DFT results

DFT (r2SCAN) gives Ba24RhSn7O40 in I-4 (remark: the magnetic order is undecided) a maximum local magnetic moment of 0.44 μ_B, a saturation magnetisation μ_0M_s of 0.01 T and an energy of the lowest non-ferromagnetic order relative to the ferromagnetic state of 0.0 meV per magnetic atom.
r²SCAN, against HSE06's band edges gives a Mn atom occupying a Si lattice site (Mn_Si) in ordered Mg0.5Hg0.5SiAs2 in I-4 an E_C − E_D of 1.14 eV, an acceptor CTL w.r.t. VBM of 0.63 eV, a deepest defect energy level (above the VBM or below the CBM, whichever is closer) of 0.63 eV, a photon energy ħω_max at the maximum of the defect emission band of 0.57 eV and a classical carrier capture barrier ΔE_b of 0.30 eV.
DFT (LDA) predicts that WNi2 in Immm has a K_0 of 299 GPa.
DFT (r2SCAN) predicts that Sc2PtSi3 in P21/m has a K_0 of 126 GPa.
DFT (r2SCAN) predicts that Nb3Ni2Si(111) in Fd-3m (non-spin-polarized) has a γ_surf of 2.64 J/m^2.
DFT (r2SCAN) gives scandium carbodiimide in R-3c a calculated energy band gap of 3.68 eV.
DFT (r2SCAN) gives ZrCuSiAs in P4/nmm an E_ads(O) from r2SCAN of 0.356 eV, a ΔE_ads(OOH) at the r²SCAN level of 2.97 eV and a r²SCAN adsorption energy difference ΔE_O − ΔE_OOH of -2.62 eV.
r²SCAN+rVV10 predicts that Tl2Sn2S5 in C2/c has a calculated density of 5.73 g/cm3, a signed distance to the hull of all other phases (positive above) of 10 meV per atom and a crystal binding energy relative to isolated atoms of 3.51 eV per atom. In the lab, Tl2Sn2S5 (C2/c) shows a density of 5.73 g/cm³ (monoclinic, calculated from lattice parameters, X-ray).